Computed values

DFT-HSE06 gives AgInSTe (space group Cc) a calculated energy gap of 1.15 eV.